Sb4SeS3I4 (space group Pm); DFT-HSE06 (remark: doubtful: it includes the strain energy of another functional's geometry); mixing energy relative to SbSeI and SbSI in the Pnma structure 1.682 meV atom⁻¹
Sb4Se3SI4 (space group Pm, #6); PET-MAD-S 1.6+D3(BJ) (machine-learned potential); mixing energy relative to SbSeI and SbSI in the Pnma structure 1.883 meV atom⁻¹